DFT results

According to the study of a defect in HSE06 (with r2SCAN's lattice and size correction), sulfur incorporated on the silicon sublattice in 4H-SiC has a defect's donor level by HSE06, below the conduction-band bottom of 0.96 eV and a defect's deepest level by HSE06, from the nearer band edge of 1.08 eV.
At the RPBE level, the (100) surface of Ag2HgSiTe2Se2 in C2 (remark: relaxed again to a volume 12% larger than its try's) shows an adsorption energy of H by RPBE of 0.83 eV.